{"formula": "Mg2Ni6B", "sg": "Fm-3m", "xc": "DFT-r2SCAN", "remark": "metallic, and in good metals electrons carry most of the heat", "bulk over shear modulus": 2.57, "longitudinal sound speed [km/s]": 6.10, "transverse sound speed [km/s]": 3.09, "mean sound speed [km/s]": 3.46, "Debye temperature [K]": 461, "minimum lattice thermal conductivity [W/(m K)]": 1.4}
{"formula": "Ru2GdSiP", "sg": "I4mm, tetragonal", "xc": "DFT-r2SCAN", "calculated band gap [eV]": 0.00}
{"formula": "Cu6NbO8", "sg": "I422", "xc": "DFT-r2SCAN", "formation energy [eV/atom]": -1.12}
{"formula": "C14H16N2O3", "sg": "P-1, triclinic", "xc": "r2SCAN+rVV10", "formation energy [eV/atom]": -0.18}
{"formula": "AuAg2Ca6", "sg": "Immm, orthorhombic", "xc": "DFT-r2SCAN", "formation energy [eV/atom]": -0.30}
{"formula": "Al3PrBr12", "sg": "P3_121, trigonal", "xc": "r2SCAN+rVV10", "elastic constant (C11) [GPa]": 14.7, "elastic constant (C12) [GPa]": 6.1, "elastic constant (C13) [GPa]": 6.3, "elastic constant (C33) [GPa]": 21.1, "elastic constant (C44) [GPa]": 5.1, "elastic constant (C14) [GPa]": 1.0}
{"formula": "CaSr3Ba2Te6", "sg": "C2/m, monoclinic", "xc": "r2SCAN+rVV10", "formation energy [eV/atom]": -2.02}
{"formula": "GaMnMo2N", "sg": "P4/mmm, tetragonal", "xc": "DFT-r2SCAN", "unscreened plasma energy of free electrons [eV]": 4.63, "least unscreened plasma energy over polarisations [eV]": 3.90, "lowest plasmon [eV]": 14.36, "plasmonic quality −ε1/ε2 at 633 nm": 0.06, "sunlight absorbed by an opaque piece [%]": 40, "daylight through a 10 nm film [%]": 22}
{"formula": "Rb2NaCmBr6", "sg": "Fm-3m, cubic", "xc": "r2SCAN+rVV10", "other spins edge below the valence band top [eV]": 0.16, "other spins edge above the conduction band bottom [eV]": 0.86}
{"formula": "ZnNa2SiS4", "sg": "I-4, tetragonal", "xc": "DFT-r2SCAN", "electron effective mass [m_e]": 0.32}
{"formula": "MnSi2 (manganese disilicide)", "sg": "P4/mmm, tetragonal", "xc": "r2SCAN + spin-orbit coupling", "magnetic anisotropy constant [MJ/m³]": -0.46, "magnetic anisotropy energy [meV per magnetic atom]": -0.11}
{"formula": "Li3Tl3HgBr8", "sg": "R-3m", "xc": "DFT-r2SCAN", "r2SCAN gap without the coupling [eV]": 1.92}
{"formula": "Cr3GeC2", "sg": "P6_3/mmc, hexagonal", "xc": "DFT-r2SCAN", "magnetisation [T]": 0.37, "spin polarisation at Fermi level [%]": -8}
{"formula": "CeAlB2O6", "sg": "R-3, rhombohedral", "xc": "r2SCAN+U shifted to the HSE06 gap", "refractive index at long wavelengths": 1.72, "electronic permittivity": 2.95, "refractive index at 589 nm": 1.73, "birefringence at long wavelengths": 0.047, "birefringence at 589 nm": 0.048, "Abbe number": 76}
{"formula": "CoScGe", "sg": "P4/nmm, tetragonal", "xc": "DFT-r2SCAN", "mean Bader basin volume (Sc) [Å³]": 11.5, "mean Bader basin volume (Co) [Å³]": 13.3, "mean Bader basin volume (Ge) [Å³]": 23.1}
{"formula": "Ti5Os4Be", "sg": "P4/mmm", "xc": "DFT-r2SCAN", "electrons per atom (filled shells, Ti 3d)": 2.8, "band centre from the Fermi level (filled shells, Ti 3d) [eV]": -2.67, "electrons per atom (filled shells, Os 5d)": 7.0, "band centre from the Fermi level (filled shells, Os 5d) [eV]": -3.19}
{"formula": "Ni2Co3", "sg": "R-3m, rhombohedral", "xc": "DFT-r2SCAN", "states at the Fermi level per eV per atom of its element (Co 3d)": 0.69, "states at the Fermi level per eV per atom of its element (Ni 3d)": 0.72}
{"formula": "RbRh(SO4)2", "sg": "C2/m", "xc": "DFT-r2SCAN", "electrons per atom (filled shells, Rb 4p)": 6.0, "band centre from the valence band top (filled shells, Rb 4p) [eV]": -9.14, "electrons per atom (filled shells, Rh 4d)": 7.3, "band centre from the valence band top (filled shells, Rh 4d) [eV]": -2.15, "electrons per atom (filled shells, S 3p)": 1.2, "band centre from the valence band top (filled shells, S 3p) [eV]": -7.44}
{"formula": "Ba2FeO4", "sg": "Pnma", "xc": "r2SCAN+U", "mean Bader charge (Ba) [e]": 1.59, "mean Bader charge (Fe) [e]": 1.74, "mean Bader charge (O) [e]": -1.23}
{"formula": "NpLaTl2S4", "sg": "P2/m, monoclinic", "xc": "r2SCAN+rVV10", "nearest neighbours (Np–S) [Å]": 2.82, "nearest neighbours (La–S) [Å]": 2.88, "nearest neighbours (Tl–S) [Å]": 3.22}
{"formula": "AlAuV2", "sg": "I4/mmm, tetragonal", "xc": "DFT-r2SCAN", "reflectance (450 nm) [%]": 57, "reflectance (550 nm) [%]": 51, "reflectance (633 nm) [%]": 47, "reflectance (650 nm) [%]": 46}
{"formula": "Zr6PtBr15", "sg": "Im-3m, cubic", "xc": "r2SCAN+rVV10", "mean Bader charge (Pt) [e]": -2.55, "mean Bader charge (Zr) [e]": 2.01, "mean Bader charge (Br) [e]": -0.64}
{"formula": "MnBrCl", "sg": "C2/m, monoclinic", "xc": "r2SCAN+U+rVV10", "nearest neighbours (Mn–Cl) [Å]": 2.55, "nearest neighbours (Mn–Br) [Å]": 2.68}
{"formula": "TlLi2RbBr6", "sg": "R3, rhombohedral", "xc": "r2SCAN+rVV10", "mean Bader charge (Rb) [e]": 0.85, "mean Bader charge (Li) [e]": 0.91, "mean Bader charge (Tl) [e]": 1.16, "mean Bader charge (Br) [e]": -0.64}